RuTa15 (Pm-3m, cubic)
functional: r²SCAN
lattice constant a: 6.568 Å

As5GaIn5N (P1, triclinic), cadmium substitutional on indium (Cd_In) (site 5 of 5), substituted fraction x = 1/10
functional: r²SCAN
lattice constant a: 4.068 Å
b lattice parameter: 7.172 Å
cell parameter along the c axis: 11.06 Å
average distance from the dopant site to its 4 nearest neighbors: 2.586 Å
relative change in volume per atom: -0.493 %

FeMnSn4 (I422, tetragonal)
functional: PBEsol
lattice constant a: 6.462 Å
cell parameter along the c axis: 5.284 Å
crystal density: 8.814 g/cm^3
average nearest-neighbor distance: 2.718 Å
shortest interatomic distance d_min: 2.642 Å

GaNi2Sc4Zn (R-3m, rhombohedral)
functional: r²SCAN
lattice constant a: 4.587 Å
cell parameter along the c axis: 22.50 Å
crystal density: 5.253 g/cm^3
average nearest-neighbor distance: 2.801 Å
shortest interatomic distance d_min: 2.795 Å

Au4Cu (C2/m, monoclinic)
functional: r²SCAN
lattice constant a: 9.384 Å
b lattice parameter: 3.741 Å
cell parameter along the c axis: 6.635 Å

AgCo2Zn9 (P4/mmm, tetragonal)
functional: r²SCAN
lattice constant a: 3.755 Å
cell parameter along the c axis: 11.23 Å

As2Li4Sr (R-3m, rhombohedral)
functional: HSE06
lattice constant a: 4.391 Å
cell parameter along the c axis: 24.00 Å
crystal density: 3.296 g/cm^3
average nearest-neighbor distance: 2.671 Å
shortest interatomic distance d_min: 2.546 Å

AsGa4NP2 (P3m1, trigonal)
functional: r²SCAN
lattice constant a: 3.735 Å
cell parameter along the c axis: 12.28 Å
crystal density: 4.809 g/cm^3
average nearest-neighbor distance: 2.217 Å
shortest interatomic distance d_min: 1.948 Å

PtY2Zn5 (P21/m, monoclinic), gallium substitutional on zinc (Ga_Zn) (9-fold site), substituted fraction x = 1/20
functional: r²SCAN
lattice constant a: 4.134 Å
b lattice parameter: 8.893 Å
cell parameter along the c axis: 8.277 Å
average distance from the dopant site to its 9 nearest neighbors: 2.779 Å
relative change in volume per atom: 0.104 %

NbMoSe4 (Pmma)
functional: r2SCAN+D3(BJ)
lattice constant a: 12.85 Å
b lattice parameter: 3.382 Å
cell parameter along the c axis: 5.860 Å
crystal density: 6.584 g/cm^3
average nearest-neighbor distance: 2.545 Å
mean interatomic distance between molybdenum and its 6 nearest neighbouring atoms: 2.543 Å

UBi2 (P4/nmm)
functional: PBEsol
remark: not the ground state
lattice constant a: 4.411 Å
cell parameter along the c axis: 8.791 Å
crystal density: 12.74 g/cm^3
average nearest-neighbor distance: 3.159 Å
shortest interatomic distance d_min: 3.119 Å
experiment: a = 4.45, c = 8.92 Å (Fe2As type, x-ray diffraction), density 12.38 g/cm³ (tetragonal)

Cu4RhTa (F-43m, cubic)
functional: r²SCAN
lattice constant a: 6.707 Å

IrNiO6Sr2 (I4/m, tetragonal), potassium substitutional on strontium (K_Sr), substituted fraction x = 1/8
functional: r²SCAN
lattice constant a: 5.518 Å
cell parameter along the c axis: 7.911 Å
average distance from the dopant site to its 12 nearest neighbors: 2.833 Å
relative change in volume per atom: -0.203 %

F6K2U (P-62m, hexagonal), calcium substitutional on potassium (Ca_K), dopant: Ca, 16.7%
functional: PBEsol
lattice constant a: 6.431 Å
cell parameter along the c axis: 3.688 Å
average distance from the dopant site to its 9 nearest neighbors: 2.496 Å
relative change in volume per atom: -3.316 %

OSc4 (Pm-3m, cubic), hafnium substitutional on scandium (Hf_Sc) (12-fold site), substituted fraction x = 1/32
functional: r²SCAN
lattice constant a: 4.547 Å
average distance from the dopant site to its 12 nearest neighbors: 3.170 Å
relative change in volume per atom: -0.290 %

AsBiGa2 (I-42d, tetragonal)
functional: r²SCAN
lattice constant a: 6.019 Å
cell parameter along the c axis: 11.92 Å
crystal density: 6.512 g/cm^3
average nearest-neighbor distance: 2.543 Å
shortest interatomic distance d_min: 2.482 Å